| crystal | theory | remark | high-frequency dielectric constant | static dielectric constant ε_0 |
|---|---|---|---|---|
| non-crystalline Ge39Se61 | r2SCAN+rVV10 | a learned potential made the glass | 8.03 | 13.5 |
| non-crystalline 88.3GeO2–11.7Bi2O3 (mol%) | r2SCAN+rVV10 | a learned potential made the glass | 3.19 | 8.74 |
| amorphous Si66Zr19La15 oxynitride with 16% N | r2SCAN+rVV10 | a learned potential made the glass | 3.29 | 10.7 |
| non-crystalline 49.6Al2O3–37.4SiO2–13Y2O3 (mol%) | r2SCAN+rVV10 | a learned potential made the glass | 2.77 | 8.35 |
| non-crystalline 45.2SnO2–19In2O3–35.7SiO2 (mol%) | r2SCAN+rVV10 | a learned potential made the glass | 3.61 | 11.5 |
| non-crystalline 59.9ZrO2–11.4Ta2O5–20.4TiO2–8.4Al2O3 (mol%) | r2SCAN+rVV10 | a learned potential made the glass | 4.52 | 21.7 |
| amorphous In20Ge10As6Se64 | r2SCAN+rVV10 | a learned potential made the glass | 7.70 | 14.1 |
| non-crystalline 67.1SiO2–22Al2O3–11ZrO2 (mol%) | r2SCAN+rVV10 | a learned potential made the glass | 2.49 | 5.74 |
| non-crystalline 49.3In2O3–41.8HfO2–9ZnO (mol%) | r2SCAN+rVV10 | a learned potential made the glass | 4.37 | 17.0 |